DFT results

At the AM05 level, trigonal LiCu3In2 [P-3m1] shows a volume of 18 Å³/atom.